Calculated properties

| Crystal | Space group | System | Functional | Remark | Result |
|---|---|---|---|---|---|
| zinc hexafluorotitanate | R-3 | - | DFT-r2SCAN | - | formation energy -3.29 eV per atom |
| Ba5SeS4 | Immm | - | r2SCAN+rVV10 | - | rms displacement at 298 K (S, a) 0.103 Å; rms displacement at 298 K (S, b) 0.107 Å; rms displacement at 298 K (S, c) 0.105 Å |
| praseodymium orthotantalate | P2_1/c | - | DFT-r2SCAN | - | volume 13.4 Å³ per atom |
| La3YV4O16 | C222 | T = 300 K | DFT-r2SCAN | - | lattice thermal conductivity 5.3 W/(m K); isotopically pure lattice thermal conductivity 5.3 W/(m K); lattice thermal conductivity in 100 nm grains 3.9 W/(m K); lattice thermal diffusivity 2.5 mm²/s; isochoric heat capacity 2.12 MJ/(m³ K); heat capacity weighted anharmonic linewidth percent of frequency 2.4 |
| Hf(H2PO4)(PO4)·2H2O | P2_1 | - | r2SCAN+rVV10 and r2SCAN | signs depend on the cell's orientation | piezoelectric stress coefficient (e14) 0.00 C/m²; piezoelectric stress coefficient (e16) -0.03 C/m²; piezoelectric stress coefficient (e21) -0.25 C/m²; piezoelectric stress coefficient (e22) 0.05 C/m²; piezoelectric stress coefficient (e23) -0.05 C/m²; piezoelectric stress coefficient (e25) -0.20 C/m² |
| AgScP2Se6 | P-31c | hole carriers | r2SCAN with spin–orbit coupling | - | Seebeck coefficient at 300 K (doping 1e+18 per cm³) 684 μV/K; Seebeck coefficient at 300 K (doping 1e+19 per cm³) 486 μV/K; Seebeck coefficient at 300 K (doping 1e+20 per cm³) 289 μV/K; Seebeck coefficient at 300 K (doping 1e+21 per cm³) 100 μV/K |
| Ba3CoTa2O9 | P-3m1 | - | r2SCAN+U | - | rms displacement along one axis at 0 K (Ba) 0.035 Å; rms displacement along one axis at 0 K (Co) 0.040 Å; rms displacement along one axis at 0 K (Ta) 0.026 Å; rms displacement along one axis at 0 K (O) 0.058 Å |
| Cu3TaTe3Se | R3m | hole carriers | HSE06 with spin–orbit coupling | - | Seebeck coefficient at 600 K (doping 1e+18 per cm³) 479 μV/K; Seebeck coefficient at 600 K (doping 1e+19 per cm³) 285 μV/K; Seebeck coefficient at 600 K (doping 1e+20 per cm³) 128 μV/K; Seebeck coefficient at 600 K (doping 1e+21 per cm³) 73 μV/K |
| Y4Ti3O12 | P-1 | - | DFT-r2SCAN | - | electronic permittivity 4.46; ionic permittivity 13.6; refractive index 2.11; birefringence 0.101; reflectance below the gap 0.128; electronic polarisability 30.7 Å³ per formula unit |
| orthorhombic barium orthosilicate | - | O 1s core level | DFT-HSE06 | - | binding energy from the valence band top 526.57 eV |
| Ba7Ti2Ta4O21 | R-3m | - | DFT-r2SCAN | - | rms displacement along one axis at 0 K (Ba) 0.035 Å; rms displacement along one axis at 0 K (Ti) 0.038 Å; rms displacement along one axis at 0 K (Ta) 0.027 Å; rms displacement along one axis at 0 K (O) 0.058 Å |
| copper selenate | P2_1/m | - | r2SCAN and HSE06 | - | static dielectric constant 7.3 |
| La6Sn3O2 | I4/mmm | - | PBEsol with spin–orbit coupling | - | plasma energy (a) 2.5 eV; plasma energy (c) 1.1 eV |
| CaFe2Si2 | I4/mmm | - | DFT-r2SCAN | - | rms displacement along one axis at 0 K (Ca) 0.047 Å; rms displacement along one axis at 0 K (Fe) 0.042 Å; rms displacement along one axis at 0 K (Si) 0.048 Å |
| BiGaS3 | Ama2 | - | r2SCAN+rVV10 and r2SCAN | - | strongest infrared line 153 cm-1; strongest infrared line's intensity 611 km/mol; total infrared intensity 2172 km/mol; highest polar longitudinal frequency 399 cm-1 |
| AgBi5Se8 | F-43m | - | r2SCAN+rVV10 and r2SCAN | - | elastic constant (C11) 58.1 GPa; elastic constant (C12) 48.3 GPa; elastic constant (C44) 7.8 GPa |
| LiCu2AsS4 | I-42m | T = 300 K | DFT-r2SCAN | - | frequency below which heat is carried in 100 nm grains (50%) 50 cm-1; frequency below which heat is carried in 100 nm grains (90%) 91 cm-1 |
| MgMnO(PO4) | Cc | T = 300 K | r2SCAN+U | - | frequency below which heat is carried (50%) 80 cm-1; frequency below which heat is carried (90%) 240 cm-1 |
| KNdSiS4 | P2_1 | - | r2SCAN+rVV10 and r2SCAN | - | largest shear thickness coupling k2 2.7 %; largest clamped film e31f 0.27 C/m²; largest harvesting figure 0.92 GPa |
| ZnMoO4 | C2/c | holes | r2SCAN with spin–orbit coupling | - | Seebeck coefficient at 600 K (doping 1e+18 per cm³) 772 μV/K; Seebeck coefficient at 600 K (doping 1e+19 per cm³) 574 μV/K; Seebeck coefficient at 600 K (doping 1e+20 per cm³) 377 μV/K; Seebeck coefficient at 600 K (doping 1e+21 per cm³) 197 μV/K |
| Ca2NiCoSi4O12 | C2 | - | r2SCAN+U | - | rms displacement at 298 K (Ca, a) 0.101 Å; rms displacement at 298 K (Ca, b) 0.076 Å; rms displacement at 298 K (Ca, c) 0.084 Å; rms displacement at 298 K (Ni, a) 0.068 Å; rms displacement at 298 K (Ni, b) 0.069 Å; rms displacement at 298 K (Ni, c) 0.065 Å |
| stannite Cu2ZnSiTe4 | I-42m | electrons | HSE06 with spin–orbit coupling | - | Seebeck coefficient at 600 K (doping 1e+18 per cm³) -475 μV/K; Seebeck coefficient at 600 K (doping 1e+19 per cm³) -282 μV/K; Seebeck coefficient at 600 K (doping 1e+20 per cm³) -120 μV/K; Seebeck coefficient at 600 K (doping 1e+21 per cm³) -54 μV/K |
| yttrium tetraboride | P4/mbm | hole carriers | HSE06 with spin–orbit coupling | - | Seebeck coefficient at 600 K (doping 1e+18 per cm³) 3 μV/K; Seebeck coefficient at 600 K (doping 1e+19 per cm³) 3 μV/K; Seebeck coefficient at 600 K (doping 1e+20 per cm³) 4 μV/K; Seebeck coefficient at 600 K (doping 1e+21 per cm³) 7 μV/K |
| ordered K0.25Li0.75BO2 | R-3 | - | DFT-r2SCAN | - | rms displacement along one axis at 0 K (K) 0.060 Å; rms displacement along one axis at 0 K (Li) 0.085 Å; rms displacement along one axis at 0 K (B) 0.052 Å; rms displacement along one axis at 0 K (O) 0.056 Å |